First-principles data

## O interstitial defect in the vicinity of the monoclinic ZrO$_2$(001)/a-SiO$_2$ interface, 2.4 Å into the monoclinic ZrO2 from interface 1, bonded to 1 O at charge +2, bonded to 1 Si + 1 Zr at charge -2
HISS results
remark: one site in one model; shallow levels aren't counted; includes a wider rearrangement of the stack; the defect moves or rebonds away from this site; its depth differs with its charge
stable charge with the Fermi level at the VBM of monoclinic ZrO2: 2 e
stable charge with the Fermi level at the CBM of monoclinic ZrO2: -2 e